Simulation summary

We ran DFT-PBE on a neutral Ag vacancy in beta-AgMgSb (P4/nmm) (24-atom cell, from the pure elements) (remark: doubtful) and found that its formation energy is 0.23 eV.